We ran EAM (force field) on trigonal CoAl2 (space group P-3m1, #164) (remark: doubtful: it relaxed to a cell whose proportions differ from the given one's by over 8%) and found that its lowest zone-center optical phonon frequency (negative if imaginary) is 124.8 1/cm.
We ran MACE-MPA-0 (machine-learned potential) on alpha-NiS (space group P63/mmc) and found that its lowest zone-center optical phonon frequency (negative if imaginary) is 72.30 1/cm.